Compound & Symmetry & Case & Theory & Remark & Result \\
\hline
In$_7$Bi & No. 187 & neutral In vacancy defect (site 1 of 3), 24-atom cell & PBEsol & - & electronic density of states near the Fermi level (within about 0.4 eV) 0.532 states/eV per atom \\
ordered Ge$_{0.25}$Sn$_{0.75}$ & No. 10 & substitutional Ga on the Sn site (next to 1 Ge and 3 Sn), 4.17% Ga & PBEsol & - & electronic density of states near the Fermi level (within about 0.4 eV) 0.150 states/eV per atom \\
Sn$_3$SiGe$_2$C$_2$ & No. 35 & - & PBE & - & electronic density of states near the Fermi level (within about 0.4 eV) 0.276 states/eV per atom; maximum phonon frequency at Γ (simulation cell) 665.0 1/cm \\
ordered Zr$_{0.75}$Ti$_{0.25}$N & No. 221 & neutral Zr vacancy defect, 32-atom cell & rVV10 & - & electronic density of states near the Fermi level (within about 0.4 eV) 0.389 states/eV per atom \\
Au & Fm-3m & In substituting for Au, 6.25% In & WC & doubtful: the k-mesh, or the interpolation on it, may be too coarse & electronic density of states near the Fermi level (within about 0.4 eV) 0.292 states/eV per atom \\
Sn$_2$SSe$_2$Te & No. 156 & substitutional Sb on the Te site, under -1% of biaxial strain in the (0001) plane (on the ordered crystal's own axes), 1 in 4 & PBE+D3(BJ) & - & electronic density of states near the Fermi level (within about 0.4 eV) 0.299 states/eV per atom \\
HfZrN & No. 65 & - & PBEsol & - & electronic density of states near the Fermi level (within about 0.4 eV) 0.474 states/eV per atom \\
filled skutterudite LaOs$_4$As$_{12}$ & - & neutral Os-on-As antisite, 34-atom cell & rev-vdW-DF2 & - & electronic density of states near the Fermi level (within about 0.4 eV) 0.214 states/eV per atom \\
CsCl-type AlIr & - & neutral Al-on-Ir antisite, 32-atom cell & r²SCAN & doubtful & electronic density of states near the Fermi level (within about 0.4 eV) 0.225 states/eV per atom \\
Pu2C3-type La$_2$C$_3$ & - & neutral C interstitial, 40-atom cell & PBE & - & electronic density of states near the Fermi level (within about 0.4 eV) 0.522 states/eV per atom \\
Al4P2S3 & P-6m2 & - & PW91 & doubtful & electronic density of states near the Fermi level (within about 0.4 eV) 0.184 states/eV per atom \\
CaCu5 & P6/mmm & - & revPBE & - & electronic density of states near the Fermi level (within about 0.4 eV) 0.394 states/eV per atom \\
CSi3 & P3m1 & - & PBE & - & electronic density of states near the Fermi level (within about 0.4 eV) 0.207 states/eV per atom \\
α-MoB & - & (110)-oriented surface, 5.5 Å film & PBEsol & - & electronic density of states near the Fermi level (within about 0.4 eV) 0.550 states/eV per atom \\
HfTi$_5$Cr$_2$N$_8$ & No. 139 & - & vdW-DF2 & not the ground state & electronic density of states near the Fermi level (within about 0.4 eV) 0.441 states/eV per atom; electron spin polarization in an energy window around E$_F$ 0.63 %; largest atomic spin magnetic moment 2.435 μ_B \\
MgAg & No. 12 & - & PBE & - & electronic density of states near the Fermi level (within about 0.4 eV) 0.311 states/eV per atom \\
SiC & No. 139 & under +2% of biaxial strain in the (001) plane & PBE+D3(BJ) & doubtful & electronic density of states near the Fermi level (within about 0.4 eV) 0.125 states/eV per atom \\
Ti$_2$Mo$_2$CN & No. 119 & neutral Ti vacancy defect, 30-atom cell & PBE & - & electronic density of states near the Fermi level (within about 0.4 eV) 0.627 states/eV per atom \\
Hf$_5$NbCN$_5$ & No. 156 & substitutional vanadium on the Hf site (site 4 of 5), 1 in 15 & PBE & - & electronic density of states near the Fermi level (within about 0.4 eV) 0.316 states/eV per atom \\
Hf$_6$FeGa$_2$ & No. 189 & - & r²SCAN & - & electronic density of states near the Fermi level (within about 0.4 eV) 0.912 states/eV per atom \\
Zr$_6$CN$_5$ & No. 65 & substitutional O on the N site (site 3 of 3), 20% O & PBE & - & electronic density of states near the Fermi level (within about 0.4 eV) 0.348 states/eV per atom \\
NaTl-type LiAl & - & substitutional Zn on the Al site, 6.25% Zn & PBEsol & doubtful & electronic density of states near the Fermi level (within about 0.4 eV) 0.141 states/eV per atom \\
Hf3WO8 & P-4m2 & - & PBEsol & - & electronic density of states near the Fermi level (within about 0.4 eV) 0.309 states/eV per atom \\
Co$_3$NiSi$_8$ & No. 47 & substitutional Zn on the Co site (site 2 of 2), 1 in 6 & PBE & - & electronic density of states near the Fermi level (within about 0.4 eV) 0.183 states/eV per atom \\